Computed values

Q: What does PBEsol give for the FeCoGa(100) surface [#107] (4.3 Å thick layer)?
A: The specific surface energy is 2.36 J/m².

Task: estimate the HSE06 result for the (101) surface of Sr4SnP [P4/mmm] (4.4 Å film).
Answer: work function Φ 2.16 eV

Q: What does r²SCAN-L give for ScRu2RhGa4 [#166]?
A: The DOS near E_F (about ±0.4 eV) is 0.376 states/eV per atom.

Task: estimate the r2SCAN result for TaNb5W [#8].
Answer: DOS near E_F (about ±0.4 eV) 1.187 states/eV per atom and formation energy referenced to the C2/m phases of Ta6W and Nb6W 3.931 meV atom⁻¹

Task: estimate the PBEsol result for Hf substituting for Ti (next to 2 Ge, 2 Mo, 3 Si and 4 Ti) in Ti5Mo5Ge3Si3 [Cm] (1 in 10).
Answer: energy of substitution 0.15 eV

Q: What does PET-OMAD-S (machine-learned potential) give for YZrN2 [#166]?
A: The softest optical mode frequency at q = 0 (negative if unstable) is 161.5 cm-1.

Task: estimate the r2SCAN result for a Nb substitutional on vanadium (Nb_V) in mcbirneyite (Cu3V2O8) (1-in-4 replacement).
Answer: cell parameter a 5.158 Å, b lattice parameter 5.432 Å, c 6.550 Å, average nearest-neighbor distance at the 4-coordinate dopant site 1.860 Å and relative variation of the volume per atom 2.484 %

Q: What does r2SCAN give for the Sc3InGaN5(010) surface [#44] (9.0 Å thick layer)?
A: The ionisation energy is 4.17 eV.